Computed values

We ran GFN1-xTB (tight binding) on Ga7P2As3Sb2 [R3m] and found that its Voigt–Reuss–Hill shear modulus is 26.42 GPa, its VRH Young's modulus is 68.97 GPa, its elastic stiffness coefficient c11 is 96.47 GPa, its elastic stiffness coefficient c12 is 43.94 GPa, its elastic stiffness coefficient c13 is 33.85 GPa and its elastic stiffness coefficient c33 is 115.8 GPa. When MgZnCdGe3As6 [#1] is calculated with PET-OMat-S (machine-learned potential), the Voigt–Reuss–Hill shear modulus is 26.18 GPa, the VRH Young's modulus is 67.30 GPa, the largest normal-mode wavenumber at the simulation cell's Brillouin-zone center is 304.0 cm⁻¹, the MgZn2Ge3As6–MgCd2Ge3As6 mixing energy (C2 endmembers as reference) is 3.456 meV/atom, the ν_VRH is 0.285 and the polycrystalline longitudinal elastic wave velocity v_l is 4.275 km/s.